| Crystal | Symmetry | System | Method | Result |
|---|---|---|---|---|
| CoNi3Si4 | Pm | +1.5% shear strain between [100] and [010] | GFN1-xTB (tight binding) | strain-induced change in total energy 0.531 meV per atom; shear component of the stress tensor 0.850 GPa |
| GaInSc4N6 | C2/m | biaxially strained by -4.5% in the (001) plane | PBE | strain-induced change in total energy 59.36 meV per atom; average in-plane stress (tensile positive) -20.38 GPa |
| PtIrSi2 | Pmn2_1 | +3% [010]/[100] shear strain | SevenNet-l3i5 (machine-learned potential) | strain-induced change in total energy 0.294 meV per atom; shear component of the stress tensor 0.433 GPa |
| beta-SnTe | - | biaxially strained by +2.25% in the (0001) plane | r2SCAN | strain-induced change in total energy 5.212 meV per atom; average in-plane stress (tensile positive) 1.308 GPa |